| Formula | Symmetry | System | Theory | Remark | Result |
|---|---|---|---|---|---|
| C10H10O4S2 | P-1 | at 2 GPa | MGGAC | - | hole mass (harmonic mean over directions) 1.413 m_e |
| (pentafluorophenyl)silver(I) | Cmcm | +2.25% shear strain between [001] and [100] | rev-vdW-DF2 | - | hole mass (harmonic mean over directions) 0.972 m_e; energy relative to the unstrained cell 0.075 meV/atom; shear stress 0.077 GPa |
| AlIn2N3 | P3m1 | - | LDA | - | hole mass (harmonic mean over directions) 0.270 m_e |
| Mg2BiSbN4 | Pmn21 | - | PBEsol | doubtful | hole mass (harmonic mean over directions) 0.889 m_e |